Simulation summary

Ce3Pt5Si (Imma)
functional: DFT-r2SCAN
⟨q_Bader⟩(Ce): 1.60 e
⟨q_Bader⟩(Pt): -1.13 e
⟨q_Bader⟩(Si): 0.85 e

InNiTb (P-62m)
functional: DFT-r2SCAN
⟨q_Bader⟩(Tb): 1.44 e
⟨q_Bader⟩(Ni): -1.06 e
⟨q_Bader⟩(In): -0.38 e

Au4PdSc (C2/m)
functional: DFT-r2SCAN
⟨q_Bader⟩(Sc): 1.71 e
⟨q_Bader⟩(Pd): -0.16 e
⟨q_Bader⟩(Au): -0.39 e

O5PaU (C2/c)
functional: DFT-r2SCAN
⟨q_Bader⟩(Pa): 3.02 e
⟨q_Bader⟩(U): 2.87 e
⟨q_Bader⟩(O): -1.18 e

CaGa3Zn (I4mm)
functional: DFT-r2SCAN
⟨q_Bader⟩(Ca): 1.39 e
⟨q_Bader⟩(Zn): -0.38 e
⟨q_Bader⟩(Ga): -0.34 e

Hf3NiZn2Al3 (P-62m)
functional: DFT-r2SCAN
⟨q_Bader⟩(Hf): 1.41 e
⟨q_Bader⟩(Ni): -3.04 e
⟨q_Bader⟩(Zn): -2.14 e
⟨q_Bader⟩(Al): 1.03 e

PdF4 (Cmce)
functional: r2SCAN+rVV10
⟨q_Bader⟩(Pd): 1.90 e
⟨q_Bader⟩(F): -0.47 e

CeNa3Pu2Se6 (C2/m)
functional: r2SCAN+rVV10
⟨q_Bader⟩(Na): 0.86 e
⟨q_Bader⟩(Ce): 1.79 e
⟨q_Bader⟩(Pu): 1.74 e
⟨q_Bader⟩(Se): -1.31 e

Cu4GaZn4 (I4/mmm)
functional: DFT-r2SCAN
⟨q_Bader⟩(Cu): -0.10 e
⟨q_Bader⟩(Zn): 0.12 e
⟨q_Bader⟩(Ga): -0.05 e

LaPtAl4Ge2 (R-3m)
functional: DFT-r2SCAN
⟨q_Bader⟩(La): 1.51 e
⟨q_Bader⟩(Pt): -4.42 e
⟨q_Bader⟩(Al): 1.86 e
⟨q_Bader⟩(Ge): -2.27 e

AlC4Ti3 (Pm-3m)
functional: DFT-r2SCAN
⟨q_Bader⟩(Ti): 1.80 e
⟨q_Bader⟩(Al): 2.44 e
⟨q_Bader⟩(C): -1.96 e

C3Cr4Ga3Ti2 (C2/c)
functional: DFT-r2SCAN
⟨q_Bader⟩(Ti): 1.55 e
⟨q_Bader⟩(Cr): 0.96 e
⟨q_Bader⟩(Ga): -0.61 e
⟨q_Bader⟩(C): -1.70 e

AuRh6Sc5 (Immm)
functional: DFT-r2SCAN
⟨q_Bader⟩(Sc): 1.58 e
⟨q_Bader⟩(Rh): -1.20 e
⟨q_Bader⟩(Au): -0.72 e

FeVTe3 (P21/m)
functional: r2SCAN+rVV10
⟨q_Bader⟩(Fe): 0.47 e
⟨q_Bader⟩(V): 1.12 e
⟨q_Bader⟩(Te): -0.53 e

BeCuP2Sc (P3m1)
functional: DFT-r2SCAN
⟨q_Bader⟩(Sc): 1.68 e
⟨q_Bader⟩(Cu): 0.22 e
⟨q_Bader⟩(Be): 1.61 e
⟨q_Bader⟩(P): -1.76 e

Cu2La6Zn (Immm)
functional: DFT-r2SCAN
⟨q_Bader⟩(La): 0.73 e
⟨q_Bader⟩(Cu): -1.40 e
⟨q_Bader⟩(Zn): -1.59 e

Hf4Zn3In (Pmmm)
functional: DFT-r2SCAN
⟨q_Bader⟩(Hf): 0.93 e
⟨q_Bader⟩(Zn): -0.90 e
⟨q_Bader⟩(In): -1.04 e

barium tetrathiophosphate (Ba3P2S8) (P-3m1)
functional: r2SCAN+rVV10
⟨q_Bader⟩(Ba): 1.54 e
⟨q_Bader⟩(P): 1.74 e
⟨q_Bader⟩(S): -1.01 e

YCuGa (P63/mmc)
functional: DFT-r2SCAN
⟨q_Bader⟩(Y): 1.68 e
⟨q_Bader⟩(Cu): -0.85 e
⟨q_Bader⟩(Ga): -0.84 e

MoFe2Pt (I-4m2)
functional: DFT-r2SCAN
⟨q_Bader⟩(Mo): 0.69 e
⟨q_Bader⟩(Fe): 0.28 e
⟨q_Bader⟩(Pt): -1.25 e

yttrium molybdate (Y2Mo3O12) (P-421m)
functional: DFT-r2SCAN
⟨q_Bader⟩(Y): 2.35 e
⟨q_Bader⟩(Mo): 2.76 e
⟨q_Bader⟩(O): -1.08 e

CaFeSi3 (I4mm)
functional: DFT-r2SCAN
⟨q_Bader⟩(Ca): 1.35 e
⟨q_Bader⟩(Fe): -0.73 e
⟨q_Bader⟩(Si): -0.21 e

CrInS4Zn (Imma)
functional: DFT-r2SCAN
⟨q_Bader⟩(Zn): 0.99 e
⟨q_Bader⟩(In): 1.47 e
⟨q_Bader⟩(Cr): 1.44 e
⟨q_Bader⟩(S): -0.98 e

Cs2Ag2Ni(SCN)6·2H2O (P21/c)
functional: r2SCAN+rVV10
⟨q_Bader⟩(H): 0.62 e
⟨q_Bader⟩(S): 0.17 e

Ca3Pt9B2As (P-3m1)
functional: DFT-r2SCAN
⟨q_Bader⟩(Ca): 1.44 e
⟨q_Bader⟩(Pt): -0.56 e
⟨q_Bader⟩(B): 0.28 e
⟨q_Bader⟩(As): 0.12 e

Rh2V (Pnma)
functional: DFT-r2SCAN
⟨q_Bader⟩(V): 1.28 e
⟨q_Bader⟩(Rh): -0.64 e

TaZn2 (Fd-3m)
functional: DFT-r2SCAN
⟨q_Bader⟩(Ta): 0.63 e
⟨q_Bader⟩(Zn): -0.31 e

InNa3O8P2 (P21/c)
functional: DFT-r2SCAN
⟨q_Bader⟩(Na): 0.89 e
⟨q_Bader⟩(In): 2.10 e
⟨q_Bader⟩(P): 3.86 e
⟨q_Bader⟩(O): -1.56 e

AgMg3Y (P21/m)
functional: DFT-r2SCAN
⟨q_Bader⟩(Y): 1.45 e
⟨q_Bader⟩(Mg): 0.57 e
⟨q_Bader⟩(Ag): -3.17 e

AlPd5Te (P4/mmm)
functional: DFT-r2SCAN
⟨q_Bader⟩(Pd): -0.39 e
⟨q_Bader⟩(Al): 1.75 e
⟨q_Bader⟩(Te): 0.21 e

Pd2Pt6Al (P42/mnm)
functional: DFT-r2SCAN
⟨q_Bader⟩(Pd): -0.08 e
⟨q_Bader⟩(Pt): -0.34 e
⟨q_Bader⟩(Al): 2.18 e

FeMgN4W2 (P21/m)
functional: DFT-r2SCAN
⟨q_Bader⟩(Mg): 1.71 e
⟨q_Bader⟩(Fe): 1.21 e
⟨q_Bader⟩(W): 1.82 e
⟨q_Bader⟩(N): -1.64 e